| formula | space group | functional | bulk modulus K [GPa] |
|---|---|---|---|
| AlSc₂₂GdTe₁₂S₂₄ | #25 | r²SCAN+rVV10 | 56 |